Computed values

| compound | system | theory | remark | defect charge transition energy (+2/0) above the valence band edge of orthorhombic Hf0.5Zr0.5O2 [eV] | defect charge transition energy (0/-2) above the valence band edge of orthorhombic Hf0.5Zr0.5O2 [eV] |
|---|---|---|---|---|---|
| an O vacancy with added H and F near the interface of orthorhombic Hf0.5Zr0.5O2(100) on amorphous SiO2 | 0.3 Å into the orthorhombic Hf0.5Zr0.5O2 from interface 1 | TASK | one site in one model; the same calculation in HSE06 missed its lab check | 3.08 | 4.53 |